Calculated properties

According to HSE06 + spin-orbit coupling, holes in brannerite-type CdV2O6 in C2/m has a highest power factor over relaxation time (with a coefficient of at least 100 microvolt per K, 300 K) of 13 ×10¹⁰ W/(m K² s). At the r2SCAN + spin-orbit coupling level, electrons in InGaSnF6 in P3m1 shows a highest power factor over relaxation time (300 K) of 5.2 ×10¹⁰ W/(m K² s), a highest power factor over relaxation time (600 K) of 19 ×10¹⁰ W/(m K² s) and a highest power factor over relaxation time (900 K) of 35 ×10¹⁰ W/(m K² s). According to r2SCAN + spin-orbit coupling, hole transport in ZrSe₂ (zirconium selenide) in P6₃mc (remark: The undoped crystal's own electrons and holes change the coefficient by 10 μV/K or more up to 10¹⁸ per cm³ at 600 K and up to 10¹⁹ at 900 K, and the second set's often at heavier doping and lower temperature too. Those values hang on the gap, and on giving electrons and holes the same relaxation time. r2SCAN usually makes a gap too narrow. HSE06 gives these bands a gap of 0.92 eV) has a highest power factor over relaxation time (300 K) of 8.3 ×10¹⁰ W/(m K² s), a highest power factor over relaxation time (600 K) of 22 ×10¹⁰ W/(m K² s) and a highest power factor over relaxation time (900 K) of 36 ×10¹⁰ W/(m K² s). According to r2SCAN + spin-orbit coupling, conduction electrons in Cd₂Si₂AsP₃ in C2 has a highest power factor over relaxation time (300 K) of 7.0 ×10¹⁰ W/(m K² s), a highest power factor over relaxation time (600 K) of 26 ×10¹⁰ W/(m K² s) and a highest power factor over relaxation time (900 K) of 54 ×10¹⁰ W/(m K² s). According to r2SCAN + spin-orbit coupling, holes in Na3Rh(NO2)6 in R-3m has a highest power factor over relaxation time (300 K) of 22 ×10¹⁰ W/(m K² s), a highest power factor over relaxation time (600 K) of 28 ×10¹⁰ W/(m K² s) and a highest power factor over relaxation time (900 K) of 28 ×10¹⁰ W/(m K² s). At the r2SCAN + spin-orbit coupling level, conduction electrons in Ag₂SnTeS₂ in Imm2 (remark: The undoped crystal's own electrons and holes change the coefficient by 10 μV/K or more up to 10¹⁸ per cm³ at 600 K and up to 10¹⁹ at 900 K, and the second set's often at heavier doping and lower temperature too. Those values hang on the gap, and on giving electrons and holes the same relaxation time. r2SCAN usually makes a gap too narrow. HSE06 gives these bands a gap of 0.94 eV) shows a highest power factor over relaxation time (with a coefficient of at least 100 microvolt per K, 300 K) of 1.2 ×10¹⁰ W/(m K² s) and a highest power factor over relaxation time (with a coefficient of at least 100 microvolt per K, 600 K) of 3.9 ×10¹⁰ W/(m K² s). At the r2SCAN + spin-orbit coupling level, holes in Au3SbS3 in R3c shows a highest power factor over relaxation time (300 K) of 4.4 ×10¹⁰ W/(m K² s), a highest power factor over relaxation time (600 K) of 12 ×10¹⁰ W/(m K² s) and a highest power factor over relaxation time (900 K) of 17 ×10¹⁰ W/(m K² s). At the r2SCAN + spin-orbit coupling level, hole transport in IrSbSe₄ in C2/m (remark: The undoped crystal's own electrons and holes change the coefficient by 10 μV/K or more up to 10¹⁸ per cm³ at 600 K and up to 10¹⁹ at 900 K, and the second set's often at heavier doping and lower temperature too. Those values hang on the gap, and on giving electrons and holes the same relaxation time. r2SCAN usually makes a gap too narrow. HSE06 gives these bands a gap of 0.95 eV) shows a highest power factor over relaxation time (300 K) of 15 ×10¹⁰ W/(m K² s), a highest power factor over relaxation time (600 K) of 36 ×10¹⁰ W/(m K² s) and a highest power factor over relaxation time (900 K) of 54 ×10¹⁰ W/(m K² s).